First-principles data

| crystal | theory | remark | energy per atom to add ML 1, referenced to strain-free bulk metal (negative if wetting) [eV] | energy change per atom on transferring metal from its unstrained bulk to monolayer 2 [eV] | energy change per atom on transferring metal from its unstrained bulk to monolayer 3 [eV] | Δγ for the first monolayer, bulk-metal reference [J m-2] | energy released per atom on forming the first monolayer from free gas-phase atoms (positive if exothermic) [eV] |
|---|---|---|---|---|---|---|---|
| pseudomorphic Re on bare MgO(100) | r²SCAN+rVV10 | this method missed its lab check on wetting | 4.22 | -1.56 | 1.12 | 7.69 | 3.74 |